Simulation summary

GFN1-xTB (tight binding) gives ordered Sn0.1Si0.9 in I-4m2 a directional harmonic mean hole mass ⟨1/m_h*⟩⁻¹ of 0.250 m₀.